Relaxed structures from a DFT study of a Ge vacancy near the interface of SiO2 on Si0.75Ge0.25(110) strained to Si

They can include metastable forms and reference structures, such as a clean host or a free molecule. Learned potentials proposed many of the starting structures, and made any amorphous part.

A periodic cell (Ge23H6O73Si128, charge -1, net moment 1 μB), relaxed in HSE06:
230
Lattice="10.8886 0 0 0 11.5491 0 -0.1192 0.8476 31.2664" pbc="T T T"
Si 1.489 4.071 0.569
Si 1.473 0.295 0.674
Si 7.905 2.139 0.675
Si 2.836 6.016 0.721
Si 7.93 6.054 0.664
Si 1.438 7.876 0.69
Si 2.878 2.176 0.81
Si 2.7 9.854 0.763
Si 8.037 9.911 0.836
Si 6.595 0.193 0.875
Si 6.65 4.109 0.879
Si 6.674 8.01 0.884
Si 10.856 0.266 2.546
Si 9.463 2.168 2.493
Si 10.876 4.088 2.466
Si 9.46 5.989 2.494
Ge 10.871 7.915 2.604
Si 3.952 9.873 2.748
Si 9.502 9.887 2.654
Si 5.316 0.21 2.809
Si 4.016 2.144 2.824
Si 3.988 6.015 2.769
Ge 5.358 7.961 2.844
Ge 5.369 4.092 2.856
Si 8.12 2.15 4.493
Si 1.247 4.121 4.496
Si 8.168 6.006 4.524
Si 1.179 0.222 4.593
Si 6.753 0.242 4.641
Ge 8.15 9.853 4.643
Ge 2.569 2.151 4.678
Si 6.827 4.092 4.701
Si 2.632 6.004 4.672
Si 1.263 7.9 4.652
Si 6.784 7.897 4.728
Ge 2.607 9.863 4.691
Ge 9.408 2.123 6.512
Ge 10.811 4.099 6.478
Si 9.451 6.05 6.498
Si 5.443 0.205 6.59
Si 10.781 0.18 6.564
Ge 4.057 2.158 6.611
Si 5.439 4.106 6.594
Si 4.037 5.992 6.597
Si 5.394 7.912 6.638
Si 10.834 7.928 6.594
Si 4.059 9.85 6.609
Si 9.445 9.806 6.646
Si 1.294 4.051 8.427
Si 2.68 2.172 8.542
Si 8.079 2.167 8.511
Ge 8.083 6.028 8.469
Si 1.324 7.935 8.513
Si 2.719 9.817 8.542
Ge 1.327 11.764 8.488
Si 6.797 11.753 8.51
Si 6.707 4.085 8.552
Ge 2.682 5.968 8.602
Si 8.072 9.78 8.581
Si 6.595 7.886 8.669
Si 9.501 2.181 10.395
Si 0.022 4.07 10.378
Ge 9.563 6.044 10.406
Si 9.526 9.85 10.445
Si 4.037 2.1 10.45
Ge 5.324 4.095 10.524
Si 0.074 7.981 10.5
Si 4.02 9.786 10.513
Ge 5.426 11.719 10.453
Si 10.838 11.792 10.45
Si 5.179 7.757 10.662
Si 3.622 5.795 10.853
Si 1.682 4.356 12.045
Si 2.705 2.232 12.348
Si 8.155 2.215 12.309
Si 1.358 11.843 12.349
Si 6.775 4.099 12.418
Ge 8.138 6.058 12.379
Si 1.452 7.96 12.437
Si 2.712 9.924 12.447
Ge 8.149 9.87 12.385
Si 6.813 11.842 12.4
Si 6.703 7.971 12.468
Ge 3.934 6.203 13.998
Ge 9.684 2.368 14.134
Si 0.263 4.333 14.077
Si 4.1 2.244 14.249
Si 5.369 4.216 14.284
Si 9.609 6.116 14.252
Si 0.045 8.03 14.315
Si 9.524 9.901 14.345
Ge 0.035 11.836 14.322
Si 5.45 11.885 14.306
Si 5.417 8.027 14.431
Si 4.089 9.965 14.384
Si 1.541 4.19 16.058
Si 2.837 6.106 16.145
Ge 8.135 6.105 16.143
Si 2.818 2.228 16.2
Ge 8.303 2.319 16.157
Si 6.764 4.167 16.171
Si 8.128 9.965 16.232
Si 6.857 11.921 16.188
Ge 1.361 8.005 16.336
Si 2.744 9.975 16.349
Si 1.398 11.904 16.296
Si 6.743 8.075 16.375
Si 0.248 4.258 17.971
Si 9.564 5.986 18.005
Si 4.179 2.244 18.136
Si 9.732 2.393 18.104
Si 4.096 6.041 18.121
Si 9.455 10.031 18.142
Si 5.531 11.867 18.143
Si 5.511 4.169 18.155
Si 10.696 8.025 18.203
Si 0.016 11.871 18.217
Si 5.333 7.999 18.339
Si 4.059 10.049 18.329
H 3.276 2.23 19.325
O 8.707 2.805 19.333
O 8.675 5.545 19.331
O 1.113 4.385 19.39
O 6.452 4.149 19.52
O 3.19 5.991 19.502
O 8.577 10.167 19.542
O 6.473 11.773 19.498
O 0.904 11.648 19.592
O 3.208 10.391 19.722
O 6.101 7.714 19.796
Si 8.024 4.169 19.879
Si 1.975 5.368 20.345
Si 7.456 10.903 20.429
Si 0.348 7.964 20.466
Si 1.831 10.709 20.528
O 1.09 6.587 20.927
O 1.174 9.287 20.911
H 9.95 8.004 21.189
Si 6.129 8.239 21.312
O 6.685 9.755 21.275
O 8.291 4.155 21.453
O 8.09 11.93 21.507
O 2.519 4.533 21.613
O 1.965 11.483 21.937
O 4.658 8.278 22.008
O 6.998 7.263 22.297
O 4.946 3.981 22.548
O 3.07 2.126 22.57
Si 3.347 3.711 22.696
Si 8.718 4.615 22.914
Si 7.698 0.844 23
O 6.599 2.017 23.015
O 9.178 6.173 23.013
Si 2.071 0.997 23.142
O 9.946 3.727 23.448
Si 8.103 7.29 23.494
O 0.692 1.698 23.633
Si 6.072 3.426 23.58
Si 4.466 8.372 23.609
O 8.435 8.877 23.688
O 9.021 1.285 23.787
O 7.353 4.392 23.781
O 7.025 11.168 23.775
O 3.238 9.326 23.989
Si 10.198 2.304 24.176
O 2.927 4.082 24.228
O 4.101 6.904 24.208
O 5.841 8.93 24.273
Si 7.244 9.728 24.421
O 2.676 11.809 24.459
H 0.428 9.201 24.765
O 0.813 10.071 24.851
O 5.323 3.295 25.022
Si 2.408 10.298 24.978
O 7.826 6.854 25.054
Si 3.871 3.816 25.525
Si 3.583 6.716 25.734
O 10.109 2.554 25.785
O 1.98 6.973 25.847
O 7.605 9.96 25.978
O 10.27 7.147 26.159
O 3.975 5.247 26.281
Si 8.787 6.478 26.304
O 9.037 4.883 26.354
O 3.23 2.704 26.493
O 2.898 10.056 26.511
H 6.626 12.262 26.511
O 4.343 7.844 26.59
Si 0.795 7.046 26.943
Si 9.455 3.447 26.966
Si 6.77 10.897 27.015
O 5.334 10.236 27.235
Si 4.071 9.268 27.303
O 8.138 2.799 27.664
O 8.102 7.033 27.655
O 1.381 1.312 27.827
Si 2.654 2.295 27.935
O 0.894 5.78 27.913
O 1 8.321 27.897
O 10.487 3.608 28.202
O 7.5 10.905 28.453
O 9.88 12.032 28.605
O 2.184 3.643 28.701
O 9.689 9.438 28.748
O 3.764 1.511 28.814
Si 0.804 4.472 28.828
O 3.842 8.867 28.859
Si 7.458 3.353 29.03
O 7.377 4.948 28.951
Si 7.401 6.544 29.021
Si 0.556 12.123 29
O 5.936 2.845 29.121
O 5.89 7.124 29.111
Si 0.363 9.187 29.084
Si 8.937 10.82 29.131
O 1.125 10.614 29.152
Si 4.79 2.064 29.933
Si 4.739 7.973 29.879
O 8.28 6.975 30.324
O 0.68 1.316 30.432
O 8.302 2.916 30.352
O 0.564 4.85 30.379
O 0.488 8.508 30.539
O 3.753 6.977 30.691
O 8.825 10.889 30.733
O 5.493 0.898 30.8
O 3.957 3.022 30.93
O 5.49 8.978 30.891
H 3.532 10.723 30.895
H 5.558 4.995 31.027

A periodic cell (Ge23H6O73Si128, charge -2), relaxed in HSE06:
230
Lattice="10.8886 0 0 0 11.5491 0 -0.1192 0.8476 31.2664" pbc="T T T"
Si 1.473 4.096 0.586
Si 1.459 0.325 0.694
Si 7.889 2.171 0.705
Si 7.914 6.084 0.679
Si 1.426 7.902 0.692
Si 2.864 2.206 0.832
Si 2.822 6.041 0.751
Si 2.686 9.883 0.782
Si 8.019 9.941 0.848
Si 6.578 0.225 0.896
Si 6.631 4.14 0.906
Si 6.656 8.039 0.899
Si 9.444 2.211 2.523
Si 10.861 4.127 2.488
Si 9.439 6.024 2.51
Si 10.834 0.305 2.563
Ge 10.852 7.95 2.6
Si 9.481 9.924 2.666
Si 5.296 0.25 2.827
Si 3.998 2.184 2.846
Si 3.962 6.051 2.808
Si 3.933 9.91 2.769
Ge 5.352 4.133 2.889
Ge 5.338 7.994 2.86
Si 8.101 2.204 4.529
Si 1.228 4.17 4.528
Si 8.147 6.045 4.544
Si 1.158 0.271 4.612
Si 1.239 7.938 4.649
Si 6.735 0.292 4.656
Ge 2.55 2.199 4.701
Si 6.796 4.142 4.746
Si 2.616 6.048 4.726
Ge 2.582 9.904 4.709
Ge 8.123 9.897 4.655
Si 6.759 7.934 4.751
Ge 10.812 4.156 6.528
Si 9.426 6.091 6.519
Si 10.757 0.24 6.585
Si 5.417 0.256 6.599
Ge 4.039 2.213 6.636
Ge 9.385 2.194 6.554
Si 5.404 4.173 6.649
Si 10.802 7.98 6.58
Si 4.047 9.892 6.618
Si 9.425 9.863 6.649
Si 3.975 6.043 6.702
Si 5.366 7.942 6.665
Ge 1.334 0.265 8.49
Si 6.782 0.263 8.509
Si 8.025 2.245 8.543
Si 1.316 4.141 8.477
Ge 8.043 6.06 8.486
Si 1.313 7.963 8.466
Si 2.706 9.854 8.546
Si 2.668 2.237 8.572
Si 8.04 9.831 8.572
Si 6.61 4.159 8.652
Si 6.571 7.934 8.695
Ge 2.714 6.051 8.817
Si 9.49 2.2 10.39
Si 0.011 4.078 10.408
Ge 9.561 6.061 10.396
Si 0.037 8.027 10.421
Si 9.51 9.888 10.413
Ge 5.413 11.814 10.446
Si 10.834 11.817 10.437
Si 4.038 2.207 10.474
Si 4.061 9.861 10.489
Ge 5.151 4.316 10.639
Si 5.165 7.815 10.687
Si 3.347 6.106 11.448
Si 1.606 4.289 12.142
Si 1.591 7.859 12.196
Si 8.157 2.205 12.305
Si 1.36 11.814 12.338
Si 2.68 2.2 12.36
Si 6.786 4.086 12.383
Ge 8.138 6.056 12.368
Si 6.744 8.005 12.433
Si 2.714 9.91 12.394
Ge 8.182 9.891 12.378
Si 6.816 11.841 12.387
Ge 4.116 6.082 13.981
Si 0.206 4.226 14.112
Si 4.107 2.191 14.245
Ge 9.654 2.283 14.157
Si 9.633 6.07 14.223
Si 0.162 7.923 14.168
Si 5.462 4.109 14.298
Si 9.61 9.808 14.291
Si 4.088 9.914 14.345
Ge 0.053 11.784 14.316
Si 5.454 11.833 14.291
Si 5.466 8.008 14.394
Si 1.547 4.13 16.053
Si 2.861 6.039 16.054
Ge 8.167 6.066 16.122
Si 2.842 2.18 16.202
Ge 8.302 2.225 16.176
Si 6.823 4.103 16.191
Ge 1.402 7.951 16.246
Si 8.183 9.884 16.184
Si 6.87 11.825 16.169
Si 2.769 9.928 16.326
Si 1.421 11.858 16.287
Si 6.763 8.024 16.36
Si 0.263 4.206 17.964
Si 9.593 5.946 17.983
Si 4.218 2.188 18.125
Si 9.742 2.344 18.099
Si 5.546 4.119 18.148
Si 4.12 5.982 18.05
Si 10.749 7.979 18.14
Si 9.488 9.981 18.108
Si 5.551 11.792 18.129
Si 0.036 11.831 18.202
Si 5.345 7.946 18.32
Si 4.062 9.991 18.326
H 3.334 2.17 19.329
O 8.735 2.776 19.342
O 8.702 5.518 19.318
O 1.091 4.32 19.411
O 3.166 5.931 19.403
O 6.474 4.124 19.527
O 8.611 10.113 19.517
O 6.499 11.716 19.486
O 0.908 11.612 19.593
O 3.196 10.322 19.724
O 6.102 7.652 19.788
Si 8.049 4.145 19.87
Si 1.987 5.327 20.305
Si 0.37 7.919 20.41
Si 7.491 10.848 20.405
Si 1.824 10.664 20.524
O 1.13 6.561 20.899
O 1.14 9.257 20.93
H 9.949 7.921 21.096
Si 6.151 8.191 21.296
O 6.724 9.7 21.256
O 8.312 4.143 21.447
O 8.121 11.876 21.492
O 2.566 4.522 21.58
O 1.945 11.44 21.945
O 4.684 8.246 22.001
O 7.017 7.224 22.294
O 3.059 2.103 22.538
O 4.967 3.935 22.529
Si 3.365 3.684 22.669
Si 8.732 4.59 22.912
Si 7.719 0.804 22.977
O 6.625 1.982 22.994
O 9.196 6.146 23.028
Si 2.072 0.976 23.131
O 9.956 3.695 23.446
Si 8.117 7.263 23.496
Si 6.09 3.387 23.565
Si 4.489 8.35 23.6
O 0.696 1.666 23.651
O 8.457 8.852 23.679
O 9.038 1.243 23.777
O 7.366 4.358 23.775
O 7.035 11.133 23.753
O 3.282 9.336 23.965
H 0.458 9.611 24.14
Si 10.197 2.278 24.185
O 2.946 4.055 24.202
O 4.096 6.893 24.203
O 5.866 8.893 24.271
Si 7.263 9.701 24.415
O 2.685 11.788 24.443
O 5.332 3.255 25.003
O 0.869 9.892 24.957
Si 2.441 10.274 24.976
O 7.816 6.838 25.052
Si 3.884 3.793 25.505
Si 3.577 6.696 25.729
O 10.083 2.538 25.79
O 1.977 6.933 25.848
O 7.625 9.952 25.966
O 10.251 7.126 26.162
O 3.995 5.225 26.255
Si 8.772 6.468 26.312
O 9.007 4.869 26.355
O 3.231 2.694 26.48
O 2.929 10.067 26.508
H 6.604 12.236 26.48
O 4.329 7.825 26.589
Si 0.783 7.068 26.929
Si 9.443 3.443 26.977
Si 6.781 10.881 27.005
O 5.363 10.188 27.239
Si 4.079 9.25 27.308
O 8.136 2.797 27.694
O 8.08 7.036 27.656
O 1.377 1.338 27.83
Si 2.652 2.318 27.933
O 0.873 5.825 27.936
O 0.997 8.356 27.865
O 10.494 3.627 28.193
O 7.513 10.926 28.437
O 9.883 12.054 28.617
O 2.187 3.682 28.671
O 3.76 1.541 28.818
Si 0.802 4.501 28.829
O 9.693 9.46 28.755
O 3.833 8.861 28.861
O 7.379 4.961 28.959
Si 7.389 6.557 29.034
Si 0.56 12.146 29.009
O 5.926 2.872 29.136
Si 7.452 3.367 29.055
O 5.874 7.128 29.122
Si 0.372 9.208 29.07
O 1.131 10.637 29.14
Si 8.939 10.84 29.139
Si 4.776 2.094 29.949
Si 4.73 7.982 29.898
O 8.264 6.998 30.332
O 0.686 1.339 30.437
O 8.291 2.938 30.379
O 0.564 4.856 30.383
O 0.511 8.523 30.519
O 3.746 6.997 30.72
O 8.802 10.912 30.736
O 5.479 0.93 30.813
O 3.93 3.051 30.934
O 5.486 9.002 30.889
H 3.513 10.76 30.908
H 5.543 5.018 31.05

A periodic cell (Ge23H6O73Si128, charge -3, net moment 1 μB), relaxed in HSE06:
230
Lattice="10.8886 0 0 0 11.5491 0 -0.1192 0.8476 31.2664" pbc="T T T"
Si 1.495 4.093 0.58
Si 1.486 0.317 0.686
Si 7.923 2.163 0.69
Si 2.854 6.034 0.715
Si 7.952 6.075 0.67
Si 1.454 7.895 0.693
Si 2.887 2.202 0.823
Si 2.718 9.876 0.773
Si 8.048 9.934 0.845
Si 6.609 0.219 0.89
Si 6.667 4.133 0.89
Si 6.691 8.028 0.89
Si 9.478 2.197 2.506
Si 0.003 4.115 2.485
Si 9.475 6.016 2.501
Si 10.871 0.295 2.554
Ge -0.003 7.944 2.605
Si 9.515 9.918 2.658
Si 5.329 0.244 2.819
Si 4.027 2.178 2.833
Si 4.001 6.042 2.756
Ge 5.379 7.984 2.848
Si 3.973 9.898 2.756
Ge 5.387 4.123 2.869
Si 8.141 2.19 4.513
Si 1.263 4.16 4.521
Si 8.184 6.035 4.536
Si 1.211 0.254 4.595
Ge 8.16 9.891 4.647
Si 6.767 0.284 4.653
Ge 2.589 2.191 4.696
Si 6.837 4.126 4.723
Si 2.659 6.035 4.663
Si 1.279 7.926 4.652
Si 6.799 7.929 4.741
Ge 2.628 9.888 4.698
Ge 9.454 2.17 6.524
Ge -0.023 4.15 6.54
Si 9.472 6.082 6.509
Si 5.446 0.246 6.6
Si 10.814 0.22 6.562
Ge 4.075 2.21 6.636
Si 5.452 4.164 6.622
Si 4.001 6.024 6.621
Si 5.399 7.922 6.643
Si 10.848 7.967 6.594
Si 4.081 9.875 6.62
Si 9.472 9.853 6.639
Si 6.806 0.244 8.518
Ge 1.371 0.266 8.487
Si 8.092 2.209 8.501
Si 1.409 4.201 8.475
Ge 8.063 6.04 8.457
Si 1.386 7.908 8.471
Si 2.721 9.838 8.545
Si 8.065 9.812 8.549
Si 2.695 2.248 8.574
Si 6.688 4.092 8.611
Si 6.594 7.919 8.685
Ge 2.922 6.059 8.809
Si 9.524 2.217 10.383
Si 4.105 2.272 10.448
Si 0.049 4.113 10.388
Ge 9.561 6.068 10.389
Si 0.057 8.018 10.413
Si 9.526 9.881 10.404
Ge 5.379 11.797 10.436
Si 10.847 11.821 10.428
Ge 5.168 4.45 10.486
Si 4.08 9.784 10.482
Si 5.104 7.666 10.62
Si 3.058 6.212 11.941
Si 1.53 4.298 12.228
Si 2.709 2.249 12.327
Si 8.144 2.223 12.287
Si 6.75 4.089 12.296
Si 1.443 7.952 12.335
Si 1.379 11.853 12.324
Ge 8.118 6.048 12.358
Si 6.694 7.978 12.372
Si 2.71 9.928 12.384
Ge 8.147 9.873 12.354
Si 6.808 11.845 12.361
Si 4.091 2.205 14.239
Ge 9.605 2.275 14.169
Si 0.128 4.218 14.165
Ge 4.092 6.098 14.159
Si 9.579 6.081 14.241
Si 5.455 4.113 14.251
Si 0.043 7.979 14.259
Si 4.069 9.934 14.342
Si 9.533 9.856 14.311
Ge 0.04 11.797 14.301
Si 5.444 11.849 14.278
Si 5.455 8.036 14.371
Si 1.503 4.129 16.081
Ge 8.122 6.078 16.14
Si 2.817 2.19 16.197
Ge 8.259 2.235 16.19
Si 6.777 4.117 16.181
Si 2.792 6.053 16.166
Si 8.126 9.922 16.206
Si 6.811 11.852 16.194
Ge 1.353 7.981 16.288
Si 2.749 9.941 16.329
Si 1.396 11.867 16.283
Si 6.728 8.043 16.356
Si 0.232 4.216 17.992
Si 9.555 5.954 17.998
Si 4.168 2.202 18.136
Si 9.708 2.353 18.109
Si 5.504 4.126 18.146
Si 4.082 5.995 18.119
Si 9.45 9.999 18.114
Si 5.498 11.811 18.15
Si 10.7 7.995 18.174
Si 0.009 11.841 18.199
Si 5.319 7.96 18.32
Si 4.029 9.996 18.333
H 3.273 2.201 19.334
O 8.673 5.517 19.339
O 8.705 2.769 19.364
O 1.072 4.353 19.436
O 6.443 4.12 19.522
O 3.178 5.946 19.508
O 8.58 10.141 19.53
O 6.452 11.734 19.509
O 0.874 11.62 19.599
O 3.155 10.308 19.732
O 6.106 7.679 19.781
Si 8.014 4.14 19.874
Si 1.956 5.347 20.352
Si 0.321 7.936 20.441
Si 7.457 10.871 20.413
Si 1.788 10.67 20.527
O 1.089 6.581 20.935
O 1.092 9.276 20.96
H 9.908 7.94 21.143
Si 6.146 8.203 21.291
O 6.704 9.719 21.274
O 8.264 4.139 21.457
O 8.094 11.898 21.498
O 2.508 4.53 21.635
O 1.935 11.455 21.942
O 4.679 8.242 21.998
O 7.016 7.234 22.285
O 4.945 3.956 22.548
O 3.058 2.112 22.56
Si 3.344 3.697 22.697
Si 8.713 4.594 22.908
Si 7.7 0.818 22.984
O 6.605 1.996 23.009
O 9.191 6.146 23.014
Si 2.064 0.981 23.132
O 9.94 3.698 23.434
Si 8.12 7.272 23.482
O 0.685 1.671 23.642
Si 6.076 3.404 23.575
Si 4.493 8.349 23.597
O 8.46 8.862 23.662
O 9.023 1.252 23.782
O 7.354 4.372 23.787
O 7.024 11.143 23.761
O 3.289 9.338 23.963
H 0.465 9.598 24.119
Si 10.188 2.285 24.178
O 2.936 4.06 24.234
O 4.106 6.892 24.204
O 5.872 8.893 24.263
Si 7.266 9.705 24.406
O 2.671 11.788 24.443
O 0.867 9.879 24.94
O 5.331 3.267 25.017
O 7.834 6.851 25.042
Si 2.437 10.271 24.97
Si 3.886 3.802 25.529
Si 3.593 6.705 25.733
O 10.094 2.544 25.782
O 1.994 6.941 25.846
O 7.641 9.946 25.955
O 10.271 7.127 26.15
O 9.023 4.873 26.339
O 4.007 5.238 26.271
Si 8.79 6.473 26.3
O 3.244 2.697 26.497
O 2.922 10.067 26.502
H 6.67 12.251 26.476
O 4.348 7.844 26.577
Si 0.798 7.064 26.928
Si 9.452 3.448 26.969
Si 6.805 10.889 26.991
O 5.363 10.232 27.183
Si 4.095 9.272 27.292
O 8.103 7.038 27.643
O 8.143 2.798 27.672
O 1.386 1.332 27.826
Si 2.66 2.309 27.947
O 0.889 5.81 27.919
O 1.014 8.344 27.871
O 10.5 3.627 28.186
O 7.522 10.9 28.43
O 9.893 12.042 28.599
O 2.191 3.672 28.68
O 9.708 9.449 28.743
O 3.77 1.528 28.824
Si 0.809 4.497 28.83
O 3.875 8.893 28.846
O 7.387 4.958 28.927
Si 7.46 3.364 29.038
Si 7.409 6.554 29.021
Si 0.568 12.137 29.005
O 5.935 2.864 29.11
O 5.898 7.136 29.092
Si 0.385 9.2 29.074
O 1.143 10.629 29.127
Si 8.953 10.828 29.132
Si 4.797 2.088 29.946
Si 4.756 7.987 29.878
O 8.289 6.986 30.313
O 0.696 1.328 30.43
O 8.307 2.933 30.352
O 0.569 4.859 30.378
O 0.521 8.523 30.522
O 3.75 6.994 30.658
O 8.825 10.908 30.723
O 5.511 0.926 30.802
O 3.957 3.053 30.923
O 5.514 8.988 30.881
H 3.534 10.75 30.89
H 5.59 5.016 31.022

A periodic cell (Ge23H6O73Si128, charge -4), relaxed in HSE06:
230
Lattice="10.8886 0 0 0 11.5491 0 -0.1192 0.8476 31.2664" pbc="T T T"
Si 1.51 4.103 0.586
Si 1.502 0.327 0.689
Si 7.943 2.175 0.695
Si 2.873 6.043 0.718
Si 7.975 6.086 0.667
Si 1.47 7.902 0.702
Si 2.903 2.213 0.828
Si 2.735 9.885 0.774
Si 8.066 9.945 0.848
Si 6.629 0.232 0.897
Si 6.688 4.146 0.892
Si 6.71 8.038 0.885
Si 9.499 2.212 2.509
Si 0.026 4.13 2.496
Si 9.494 6.028 2.5
Si 0.004 0.31 2.556
Ge 0.017 7.955 2.614
Si 9.536 9.932 2.657
Si 5.349 0.257 2.824
Si 4.05 2.193 2.835
Si 4.017 6.053 2.76
Ge 5.399 7.994 2.841
Si 3.994 9.91 2.755
Ge 5.411 4.138 2.871
Si 8.161 2.203 4.519
Si 1.289 4.178 4.535
Si 8.206 6.049 4.538
Si 1.243 0.277 4.591
Ge 8.185 9.905 4.65
Si 6.785 0.298 4.662
Ge 2.619 2.211 4.702
Si 6.857 4.139 4.729
Si 2.691 6.051 4.679
Si 1.306 7.938 4.66
Si 6.82 7.944 4.734
Ge 2.65 9.904 4.698
Ge 9.476 2.183 6.532
Si 9.503 6.094 6.507
Si 10.854 0.245 6.558
Si 5.457 0.261 6.608
Ge 0.005 4.163 6.559
Si 5.473 4.186 6.631
Si 5.431 7.941 6.641
Si -0.006 7.976 6.607
Si 4.099 9.885 6.624
Si 9.522 9.88 6.628
Ge 4.092 2.232 6.654
Si 4.022 6.046 6.652
Ge 8.082 6.066 8.441
Ge 1.396 0.275 8.496
Si 6.808 0.267 8.532
Si 8.091 2.231 8.5
Si 1.43 4.223 8.509
Si 1.413 7.906 8.497
Si 8.118 9.864 8.524
Si 2.707 2.267 8.596
Si 6.702 4.123 8.623
Si 2.743 9.84 8.556
Si 6.677 7.993 8.65
Ge 2.979 6.073 8.893
Si 9.512 2.209 10.388
Si 0.034 4.098 10.405
Ge 9.56 6.063 10.389
Si 0.056 8.012 10.426
Si 9.536 9.884 10.409
Si -0.035 11.821 10.431
Ge 5.345 11.806 10.44
Si 4.121 2.327 10.465
Ge 5.141 4.567 10.474
Si 5.181 7.605 10.483
Si 4.135 9.732 10.468
Si 2.915 6.079 11.947
Si 2.688 2.23 12.328
Si 8.111 2.226 12.283
Si 6.725 4.106 12.283
Si 1.43 4.235 12.309
Si 6.68 7.981 12.306
Si 1.395 11.808 12.318
Ge 8.107 6.054 12.356
Si 1.415 7.896 12.361
Si 2.716 9.861 12.356
Ge 8.136 9.869 12.353
Si 6.79 11.839 12.354
Ge 4.032 6.07 14.129
Si 4.073 2.188 14.237
Ge 9.551 2.232 14.186
Si 5.426 4.104 14.241
Si 0.049 4.17 14.22
Si 9.55 6.069 14.253
Si 0.007 7.973 14.272
Si 5.424 8.001 14.313
Si 9.505 9.848 14.318
Si 4.051 9.906 14.326
Ge 0.03 11.775 14.29
Si 5.42 11.828 14.273
Si 1.48 4.112 16.097
Ge 8.088 6.062 16.145
Si 2.797 2.174 16.198
Ge 8.209 2.198 16.202
Si 6.745 4.097 16.177
Si 2.774 6.037 16.169
Si 8.084 9.9 16.205
Si 6.762 11.822 16.207
Ge 1.331 7.963 16.291
Si 6.68 8.018 16.324
Si 2.729 9.921 16.32
Si 1.377 11.851 16.28
Si 0.206 4.199 18.002
Si 9.528 5.938 17.999
Si 4.138 2.186 18.143
Si 9.679 2.333 18.105
Si 5.477 4.108 18.146
Si 4.05 5.975 18.126
Si 9.419 9.98 18.105
Si 10.674 7.98 18.177
Si -0.018 11.822 18.188
Si 5.457 11.788 18.161
Si 5.289 7.941 18.305
Si 3.995 9.972 18.332
H 3.244 2.193 19.343
O 8.654 5.498 19.349
O 8.685 2.747 19.374
O 6.42 4.101 19.524
O 1.031 4.341 19.46
O 3.155 5.924 19.527
O 8.559 10.133 19.531
O 6.417 11.718 19.522
O 0.835 11.6 19.602
O 3.112 10.27 19.735
O 6.097 7.675 19.767
Si 7.991 4.12 19.87
Si 1.924 5.338 20.362
Si 0.285 7.924 20.444
Si 7.437 10.86 20.41
Si 1.75 10.65 20.524
O 1.064 6.576 20.948
O 1.044 9.267 20.984
H 9.875 7.919 21.151
Si 6.138 8.19 21.276
O 6.695 9.706 21.284
O 8.236 4.117 21.458
O 8.077 11.889 21.498
O 2.477 4.525 21.654
O 1.916 11.445 21.938
O 4.672 8.224 21.992
O 7.007 7.221 22.278
O 3.044 2.105 22.563
O 4.928 3.95 22.551
Si 3.326 3.69 22.701
Si 8.699 4.582 22.899
Si 7.686 0.811 22.98
O 6.589 1.988 23.01
O 9.182 6.132 23.003
Si 2.049 0.97 23.124
O 9.928 3.689 23.43
Si 8.116 7.263 23.467
O 0.671 1.659 23.64
Si 6.065 3.399 23.572
Si 4.492 8.338 23.588
O 8.456 8.854 23.646
O 9.006 1.248 23.784
O 7.344 4.365 23.789
O 7.013 11.136 23.763
O 3.291 9.331 23.956
H 0.476 9.573 24.106
Si 10.176 2.278 24.175
O 2.926 4.051 24.242
O 4.104 6.883 24.202
O 5.871 8.88 24.257
Si 7.264 9.694 24.394
O 2.66 11.779 24.437
O 0.869 9.861 24.931
O 5.326 3.263 25.018
O 7.841 6.848 25.033
Si 2.437 10.261 24.962
Si 3.883 3.797 25.532
Si 3.595 6.702 25.733
O 10.091 2.54 25.779
O 1.998 6.942 25.847
O 7.647 9.932 25.943
O 10.278 7.129 26.146
O 9.033 4.874 26.334
O 4.007 5.234 26.272
Si 8.796 6.473 26.293
O 3.25 2.692 26.503
O 2.926 10.062 26.493
H 6.693 12.244 26.46
O 4.354 7.842 26.572
Si 0.801 7.065 26.93
Si 9.458 3.449 26.968
Si 6.818 10.882 26.977
O 5.369 10.236 27.161
Si 4.104 9.274 27.284
O 8.109 7.042 27.633
O 8.149 2.801 27.671
O 1.395 1.332 27.827
O 0.891 5.808 27.917
O 1.019 8.343 27.873
Si 2.669 2.309 27.955
O 10.508 3.627 28.183
O 7.534 10.892 28.415
O 9.903 12.041 28.592
O 2.198 3.675 28.679
O 9.718 9.45 28.743
O 3.78 1.531 28.831
Si 0.814 4.498 28.835
O 3.891 8.902 28.838
O 7.397 4.964 28.914
Si 7.468 3.371 29.039
Si 7.418 6.56 29.015
Si 0.576 12.138 29.008
O 5.942 2.871 29.103
O 5.907 7.141 29.08
Si 0.395 9.2 29.079
O 1.152 10.63 29.121
Si 8.961 10.828 29.128
Si 4.772 7.996 29.874
Si 4.81 2.097 29.951
O 8.317 2.942 30.348
O 8.303 6.993 30.302
O 0.706 1.331 30.428
O 0.579 4.863 30.38
O 0.535 8.528 30.526
O 3.763 7.007 30.651
O 8.83 10.918 30.715
O 5.53 0.939 30.804
O 3.97 3.067 30.919
O 5.541 8.998 30.865
H 3.542 10.759 30.883
H 5.616 5.026 31.019
